We ran r²SCAN on Ta8Co [#139] and found that its density of states within about 0.2 eV of the Fermi level is 0.867 states/eV per atom.
We ran PBEsol on Nb2W3Sn [#65] (on the lattice of V2W3Sn) and found that its density of states within about 0.2 eV of the Fermi level is 0.546 states/eV per atom.
We ran LDA on Sc2Mn4SiGeC2 [Amm2] (+6.75% shear strain between [100] and [001]) and found that its density of states within about 0.2 eV of the Fermi level is 0.565 states/eV per atom, its spin polarisation near the Fermi level is -0.38 % and its largest spin moment on one atom is 1.741 μB.
When MnNi5Pd2 [#139] is calculated with BEEF-vdW, the density of states within about 0.2 eV of the Fermi level is 1.214 states/eV per atom, the spin polarisation near the Fermi level is -26.63 % and the largest spin moment on one atom is 3.266 μB.
When Mo5Ag3Ni2 [#8] (at 10 GPa) is calculated with PBEsol, the density of states within about 0.2 eV of the Fermi level is 0.714 states/eV per atom.
We ran SCAN on LaCuGe [#187] (+1.5% biaxial strain in the (0001) plane, other dimensions held) and found that its density of states within about 0.2 eV of the Fermi level is 0.570 states/eV per atom, its mean Fermi velocity is 2.536 10⁵ m/s, its energy relative to the unstrained cell is 5.551 meV/atom and its mean in-plane stress, positive in tension is 3.012 GPa.
When Pd6PbSb [#123] is calculated with r²SCAN, the density of states within about 0.2 eV of the Fermi level is 0.463 states/eV per atom.
When TiP-type HfAs (+3% biaxial strain in the (0001) plane) is calculated with SCAN, the density of states within about 0.2 eV of the Fermi level is 0.315 states/eV per atom, the energy relative to the unstrained cell is 19.03 meV/atom and the mean in-plane stress, positive in tension is 5.182 GPa.
We ran PBEsol on PtTi4Al5 [#83] (on the lattice of PtNi4Al5) and found that its density of states within about 0.2 eV of the Fermi level is 0.505 states/eV per atom.
When Cr3Si-type Nb3Si (+2.4% biaxial strain in the (111) plane, other dimensions held) is calculated with PBEsol, the density of states within about 0.2 eV of the Fermi level is 1.375 states/eV per atom, the energy relative to the unstrained cell is 23.13 meV/atom and the mean in-plane stress, positive in tension is 9.224 GPa.
We ran PBEsol on TaCo2B4 [Immm] and found that its density of states within about 0.2 eV of the Fermi level is 0.276 states/eV per atom.
We ran vdW-DF-cx on TaMoAuAl5 [#25] (-0.5% biaxial strain in the (100) plane) and found that its density of states within about 0.2 eV of the Fermi level is 0.315 states/eV per atom.
We ran r²SCAN+SOC on LaY3Ag2 [#123] (+1.2% uniaxial strain along [110]) and found that its density of states within about 0.2 eV of the Fermi level is 1.043 states/eV per atom, its energy relative to the unstrained cell is 0.711 meV/atom and its uniaxial stress, positive in tension is 0.682 GPa.
When TaZrSTe3 [P3m1] is calculated with rev-vdW-DF2, the density of states within about 0.2 eV of the Fermi level is 0.657 states/eV per atom, the shear modulus (Hill average) is 22.07 GPa, the Young's modulus (Hill average) is 54.62 GPa, the elastic constant C11 is 94.40 GPa, the elastic constant C12 is 24.17 GPa and the elastic constant C13 is 14.62 GPa.
When Zn3PdGa2Al3 [#189] is calculated with PBEsol (remark: doubtful), the density of states within about 0.2 eV of the Fermi level is 0.335 states/eV per atom.
We ran LAK on LaPtPb2Si [I4mm] and found that its density of states within about 0.2 eV of the Fermi level is 0.268 states/eV per atom.